hydroxylated α-Al2O3(1-102) surface with 4.1 terminal and 4.1 bridging OH groups per nm², band of the antisymmetric C-H stretch of CH3 bonded to Si (6 modes per cell) at the reacting site after the step O-H* + SiMe3(NMe2) → O-SiMe3* + HNMe2, cell covering 1.2 square nanometres | r2SCAN+rVV10 (remark: such values missed their lab check in r2SCAN+rVV10; the product may have lower forms) | harmonic band position averaged over modes with intensities as weights 3076 cm⁻¹ | anharmonicity-corrected wavenumber (Morse model) 2948 cm⁻¹ | harmonic frequency of the deuterated isotopologue (D replacing H) 2274 cm⁻¹
bare (0001)-oriented Ru, band of the rock of CH3 bonded to Al (the lower in wavenumber of 2 such; one mode per cell) at the reacting site after the step AlMe2(OiPr) → AlMe(OiPr)* + Me*, cell covering 1.0 square nanometres | rev-vdW-DF2 (remark: such values missed their lab check in r2SCAN+rVV10; the product may have lower forms) | harmonic vibrational frequency 601 cm⁻¹
α-cristobalite SiO2(101) with a single-silanol density of 4.9 nm⁻², band of the antisymmetric C-H stretch of CH3 bonded to N (the higher in wavenumber of 2 such; 5 modes per cell) at the reacting site after the step O-SiMe3* + Sn(NMe2)4 → O-Sn(NMe2)3* + SiMe3(NMe2) (earlier: SiMe3(NMe2) binds at O-H and loses NMe2 as HNMe2), cell covering 1.6 square nanometres | DFT-PBEsol (remark: such values missed their lab check in r2SCAN+rVV10; the product may have lower forms) | harmonic band position averaged over modes with intensities as weights 3026 cm⁻¹
wurtzite GaN (P63mc), B on Ga's site next to interstitial Be, charge +2, Cs symmetry, local vibrational mode: the 8th highest of 13, mostly of atoms other than the defect's B and Be, in a phonon gap | DFT-r2SCAN (remark: its lab check passed, but had no case like this) | harmonic frequency 469 cm⁻¹
a-InGaZnO4 with 6.9 surface OH sites per nm², band of the antisymmetric Si-H stretch of SiH2 bonded to two O (one mode per cell) at the reacting site after the step O-SiH3* + H2O → O-SiH2(OH)* + H2 (earlier: SiH3(NiPr2) binds at O-H and loses NiPr2 as HNiPr2), cell covering 1.2 square nanometres | r2SCAN+rVV10 (remark: such values missed their lab check in r2SCAN+rVV10; one small patch, and a learned potential made the glass; the product may have lower forms) | harmonic vibrational frequency 2117 cm⁻¹ | anharmonicity-corrected wavenumber (Morse model) 2039 cm⁻¹ | harmonic frequency of the deuterated isotopologue (D replacing H) 1524 cm⁻¹
bare Si(001) slab with the (2×1) reconstruction, band of the bend of SiH bonded to C and two Si (mixed with the C-Si stretch of SiH bonded to C and two Cl; skeletal bend at C bonded to four Si; the higher in wavenumber of 2 such; one mode per cell) at the reacting site after the step SiH2Cl2(g) → SiHCl2* + H* (at the two atoms of one dimer (bare Si and bare C)), cell covering 2.4 square nanometres | r2SCAN+rVV10 (remark: the product may have lower forms) | harmonic vibrational frequency 741 cm⁻¹
aminated monoclinic HfO2(001) bearing 3.8 μ-NH2 and 3.8 μ-OH per nm², band of the bend of OH bonded to two Hf (the higher in wavenumber of 2 such; one mode per cell) at the reacting site after the step N-H* + SiMe3(NMe2) → N-SiMe3* + HNMe2, cell covering 1.1 square nanometres | rev-vdW-DF2 (remark: such values missed their lab check in r2SCAN+rVV10; the product may have lower forms) | harmonic vibrational frequency 1212 cm⁻¹
zinc-blende gallium arsenide, Be_Ga–V_Ga pair, charge -1, Cs symmetry, local vibrational mode: the highest of 3 | RPBE at r2SCAN's lattice (remark: the ground state's spin is unsure) | vibrational wavenumber in the harmonic approximation using a cell with 64 sites and a single k point 475 cm⁻¹
bare (111)-oriented Ir, band of the umbrella of CH3 bonded to N (mixed with the antisymmetric deformation of CH3 bonded to Si; 2 modes per cell) at the reacting site after the step SiMe3* → SiMe2* + Me* (earlier: SiMe3(NMe2) dissociates at its bond to NMe2), cell covering 1.0 square nanometres | r2SCAN+rVV10 (remark: such values missed their lab check in r2SCAN+rVV10; the product may have lower forms) | harmonic band position averaged over modes with intensities as weights 1438 cm⁻¹ | harmonic frequency of the deuterated isotopologue (D replacing H) 1104 cm⁻¹
bare (110)-oriented Mo, band of the antisymmetric stretch of H bonded to Mo and Si (mixed with the symmetric stretch of H bonded to Mo and Si; 2 modes per cell) at the reacting site after the step SiH3(NiPr2) → SiH3* + NiPr2*, cell covering 1.1 square nanometres | r2SCAN+rVV10 (remark: such values missed their lab check in r2SCAN+rVV10; the product may have lower forms) | harmonic band position averaged over modes with intensities as weights 1030 cm⁻¹ | harmonic frequency of the deuterated isotopologue (D replacing H) 739 cm⁻¹
β-Si3N4(0001) with 6.0 NH2 and 6.0 NH per nm², band of the C-C stretch of CH bonded to two C and Hf (the lower in wavenumber of 2 such; one mode per cell) at the reacting site after the step N-H* + HfCp(NMe2)3 → N-Hf(C5H5)(NMe2)2* + HNMe2, 1.5 nm² cell | DFT-PBEsol (remark: such values missed their lab check in r2SCAN+rVV10; the product may have lower forms) | harmonic vibrational frequency 1139 cm⁻¹
B4 zinc oxide, Ag_Zn–N_O pair, charge +2, C1 but nearly Cs symmetry, local vibrational mode: the only one, mainly a stretch of O-N | DFT-r2SCAN (remark: its lab check passed, but had no case like this) | harmonic frequency 1333 cm⁻¹ | ν̃_harm (¹⁴N → ¹⁵N at the defect's N) 1309 cm⁻¹ | harmonic vibrational frequency with ¹⁸O substituted for ¹⁶O at an O site 1.27 Å from the defect N atom 1299 cm⁻¹